| Crystal | Case | Theory | Remark | +4/+3 ionization level above the VBM of bixbyite In2O3 [eV] |
|---|---|---|---|---|
| N on O's site with added H near the interface of amorphous Al2O3 on bixbyite In2O3(001) | 2.5 Å into the bixbyite In2O3 from interface 1 | r2SCAN meta-GGA | one site in one model; one charge is only metastable; the passivant doesn't stay bonded at the defect; includes a wider rearrangement of the stack; an unsure charge correction; its depth differs with its charge; the same calculation in HSE06 missed its lab check | 1.85 |